1. MgBaSi3 in I-4m2: WC near-Fermi-level density of states (DOS, window half-width ≈ 0.2 eV) 0.323 states/eV per atom
2. Al4Au3Pt3Ca2 in Cmmm: DFT-PBEsol (remark: doubtful) near-Fermi-level density of states (DOS, window half-width ≈ 0.4 eV) 0.440 states/eV per atom